Sn2GeSi in C2/m | r²SCAN | unit cell dimension a 8.482 Å | b lattice parameter 8.592 Å | unit-cell edge length c 6.118 Å | ρ<sub>calc</sub> 5.038 g/cm³ | mean NN distance 2.537 Å | conventional unit cell angle β 90.03 deg